First-principles data

We ran PBE0-D3(BJ)//ωB97X-D3(BJ) on dissociative electron ionisation of an isolated SiCl2Br2 molecule into SiClBr2⁺, atomic chlorine and 2 outgoing electrons (remark: not checked against measurements) and found that its 0 K thermochemical threshold energy is 12.20 eV. We ran r2SCAN molecular dynamics on a recoiling O atom in Si2N2O (disilicon dinitride oxide) (sinoite-type, a > b > c, coordinated by 2 Si, 200-atom cell, T = 0 K, initial velocity along [-0.25 0.08 -1], 75° from a bond vector toward a neighbor, aimed to miss the Si atom 4.8 Å ahead by 0.5 Å, one run at a recoil energy of 10.9 eV) and found that its recoil atom kinetic energy after 28.46 fs is 0.80 eV, its recoil atom kinetic energy after 43.97 fs is 0.49 eV, its recoil atom kinetic energy after 61.51 fs is 0.22 eV, its recoil atom kinetic energy after 93.09 fs is 0.20 eV, its recoil atom kinetic energy after 138.7 fs is 0.08 eV and its recoil atom kinetic energy after 208.87 fs is 0.16 eV.